DFT results

We ran vdW-DF3-opt1 on the hexagonal Hf6CuTe2(10-10) surface (P-62m, No. 189) (19.5 Å thick film) and found that its work function φ is 3.95 eV.

We ran r2SCAN meta-GGA on the (010) surface of Ag5Cu (Cm) (4.2 Å film) (remark: doubtful) and found that its work function φ is 4.32 eV.

When a (110)-oriented slab of ScAuZnAl (around 9 angstroms thick, outermost zinc swapped out for lithium) is calculated with r2SCAN meta-GGA, the work function φ is 3.26 eV.

When the hexagonal RhPdAs(10-10) surface (P-62m, No. 189) (11.1 Å thick film) is calculated with HSE06 hybrid DFT, the work function φ is 4.69 eV.

When the tetragonal Ta2VFe(110) surface (P4/mmm, No. 123) (4.3 Å thick film) is calculated with r2SCAN meta-GGA (remark: doubtful), the work function φ is 4.43 eV.

When Cr substituting for Mo (next to 6 Se) in a sheet of NbMo2Se4Te2 (1 in 6) is calculated with N12 (remark: doubtful: the cells may differ in a second way, such as a distortion that only some of them made, so their differences needn't come from the stated change), the work function φ is 4.89 eV.

When the tetragonal La6AgGa(100) surface (I4/mmm, No. 139) (5.3 Å thick film) is calculated with HSE06 hybrid DFT, the work function φ is 2.85 eV.

When the (100) surface of Ag2CuSnSe4 (I-4) (14.7 Å film) is calculated with HSEsol, the work function φ is 5.48 eV.

When a (100)-oriented slab of MoFePtNi (around 7 angstroms thick, outermost iron swapped out for chromium) is calculated with DFT (PBEsol), the work function φ is 4.66 eV.

We ran TASK on the WC-type HfS(11-20) surface (10.1 Å thick film) and found that its work function φ is 2.91 eV.

When a (110)-oriented slab of Ca2PdAu (around 10 angstroms thick, outermost calcium swapped out for barium) is calculated with optB88-vdW, the work function φ is 2.19 eV.

When a (110)-oriented slab of GaGe2Bi (~8 Å thick) is calculated with r2SCAN meta-GGA, the work function φ is 4.35 eV.

When the (001) surface of Zr4In2N (I41/amd) (13.8 Å film) is calculated with r2SCAN+D3(BJ)-ATM+SOC, the work function φ is 3.89 eV.

We ran HSE06 hybrid DFT on the (010) surface of Pd3Ag2Sn (Cmmm) (18.4 Å film) and found that its work function φ is 4.32 eV.

We ran r2SCAN meta-GGA on the (10-10) surface of La2Cu3Si (P63/mmc) (9.5 Å film) and found that its work function φ is 2.40 eV.

We ran r2SCAN meta-GGA on the (101) surface of θ-Al2Cu (I4/mcm) (5.6 Å film) and found that its work function φ is 4.52 eV.

When the tetragonal Ca4PdAg(110) surface (P4/mcc, No. 124) (10.4 Å thick film) is calculated with DFT-LDA, the work function φ is 1.88 eV.

When the hexagonal Ta2MoCrN4(11-20) surface (P-6m2, No. 187) (4.2 Å thick film) is calculated with HSE12s (remark: doubtful: this k-mesh is coarse for a metal), the work function φ is 3.74 eV.

We ran DFT (PBEsol) on the hexagonal Bi3Se3O(0001) surface (P63/m, No. 176) (15.1 Å thick film) and found that its work function φ is 3.53 eV.

We ran r2SCAN meta-GGA on the tetragonal MnFeSn4(100) surface (I422, No. 97) (9.7 Å thick film) (remark: doubtful) and found that its work function φ is 4.38 eV.

We ran DFT-LDA on the (110) surface of TiTaNiAu (P4mm) (9.0 Å film) and found that its work function φ is 4.76 eV.

When the tetragonal CaNiPN(100) surface (P4/nmm, No. 129) (5.4 Å thick film) is calculated with DFT-LDA, the work function φ is 3.45 eV.

When the tetragonal Pd4CuAl3(110) surface (P4/mmm, No. 123) (8.6 Å thick film) is calculated with HSE06 hybrid DFT, the work function φ is 4.71 eV.

We ran BEEF-vdW on the tetragonal Ti5GeSb2(101) surface (I4/mcm, No. 140) (6.9 Å thick film) and found that its work function φ is 3.99 eV.

We ran HSE06 hybrid DFT on the tetragonal CrCo4(001) surface (I4/m, No. 87) (3.4 Å thick film) (remark: doubtful: the cells may be in different spin or electronic states, so their differences needn't come from the stated change) and found that its work function φ is 4.31 eV.

We ran r2SCAN meta-GGA on the (101) surface of WMo4Si3 (I4/mcm) (10.9 Å film) and found that its work function φ is 4.48 eV.

When the rhombohedral NiCu2Al(11-20) surface (R3m, No. 160) (7.9 Å thick film) is calculated with DFT (PBEsol), the work function φ is 4.32 eV.

We ran HSE06 hybrid DFT on the orthorhombic Ti2Pd3(100) surface (Cmcm, No. 63) (7.0 Å thick film) and found that its work function φ is 4.67 eV.

When the orthorhombic Cu2ZnO3(100) surface (Pmmn, No. 59) (5.9 Å thick film) is calculated with r2SCAN+rVV10, the work function φ is 4.64 eV.

When a 2D slab of Zr6S3Se8Cl (distant dopant pair) is calculated with DFT (PBEsol) (remark: doubtful), the work function φ is 5.04 eV.

We ran DFT (PBEsol) on the orthorhombic Ta2SnSe4(100) surface (Imm2, No. 44) (6.8 Å thick film) and found that its work function φ is 4.30 eV.

When a (11-20)-oriented slab of Ba2AuCu (~9 Å thick) is calculated with DFT (PBEsol), the work function φ is 2.64 eV.